Calculated properties

crystal; system; method; min. d(C–W), adsorbate C to surface W [Å]; min. d(Co–W), adsorbate Co to surface W [Å]; min. d(N–W), adsorbate N to surface W [Å]; min. d(O–W), adsorbate O to surface W [Å]; largest N-O bond length change, adsorbed minus free molecule [Å]; largest Co-N bond length change, adsorbed minus free molecule [Å]
adsorbed Co(CO)3(NO) on bare W(110); coverage 0.88 per nm², intact; r2SCAN+rVV10; 2.17; 2.56; 2.02; 2.07; 0.332; 0.242